cubic MoOS (F-43m), (110)-oriented surface, 5.9 Å film
functional: DFT-HSE06
remark: doubtful: the cells may differ in a second way, such as a distortion that only some of them made, so their differences needn't come from the stated change
magnetic moment: 0.7 μB per atom

rhombohedral ordered CdS0.5Se0.5 (R3m), P-on-Se substitution (site 2 of 2), 12.5% P
functional: DFT-HSE06
calculated ε(lowest unoccupied) − ε(highest occupied): 0.000 eV